Simulation summary

AM05 predicts that K<sub>4</sub>SiGeP<sub>4</sub> (I222, orthorhombic) has a mean atomic volume of 28 Å³ per atom. r²SCAN gives KAuS<sub>2</sub> (P4/mbm, tetragonal) a total (electronic + ionic) dielectric constant of 9. PET-OMat-S (machine-learned potential) predicts that YNi2SiP (Fmm2) has a mean atomic volume of 14 Å³ per atom. AFQMC predicts that chalcopyrite copper aluminum sulfide has a cohesive energy (E<sub>coh</sub>) of 4.338 eV per atom. PBEsol0 predicts that HgB<sub>2</sub>C<sub>8</sub>N<sub>8</sub> (P-3m1, trigonal) (+1.5% biaxial strain in the (0001) plane) has a calculated minimum direct band gap of 7.246 eV. PBEsol+D3(BJ) gives MgZnCd<sub>2</sub>Se<sub>4</sub> (Cm, monoclinic) an electron effective mass of 0.10 mₑ. PBEsol predicts that Ru<sub>2</sub>CoAl<sub>4</sub> (R-3m, rhombohedral) has a lowest zone-center optical phonon frequency (negative if imaginary) of 105.2 cm^-1. HISS predicts that Sc<sub>2</sub>SnP (Cmcm, orthorhombic) (on the lattice of Sc2GaP) has a calculated band gap of 0.0 eV. GFN1-xTB (tight binding) predicts that BeSe (P4/nmm) (+1% uniaxial strain along [100]) has a lowest zone-center optical phonon frequency (negative if imaginary) of 102.9 cm^-1. r2SCAN+D3(BJ) predicts that YSCl (Pmmn, orthorhombic) has a mean atomic volume of 27 Å³ per atom. SevenNet-0 (machine-learned potential) gives Sr<sub>2</sub>Co<sub>6</sub>AlGa<sub>3</sub> (P-6m2, hexagonal) a formation energy from the elements of -0.2 eV per atom. LDA gives NiAlAs (F-43m, cubic) (on the lattice of NiAlP) a lowest zone-center optical phonon frequency (negative if imaginary) of 258.6 cm^-1.